| formula | symmetry | case | theory | remark | axial ⁴⁷Ti hyperfine coupling b (A∥ = a + 2b) [MHz] |
|---|---|---|---|---|---|
| wurtzite aluminum nitride | P63mc | H(i)-Ti(Al) associate, charge -1, spin 1/2, about Cs symmetry, nucleus: Ti with 1 H at 1.73 Å and 4 N at 1.99 to 2.13 Å, part of the defect and with the most spin | DD-PBE0 on HSE06 geometries | transition-metal guests' couplings missed their lab check; the orbital term is left out, and may be large | -13.9 |
| rock-salt magnesium oxide | - | H(i)-Ti(Mg) associate, charge 0, spin 1/2, about Cs symmetry, nucleus: Ti with 1 H at 1.62 Å and 6 O at 2.15 to 2.18 Å, part of the defect and with the most spin | r²SCAN on HSE06 geometries | transition-metal guests' couplings missed their lab check; the orbital term is left out, and may be large; in a test radical the isotropic part was over 25% off the all-electron value | 15.1 |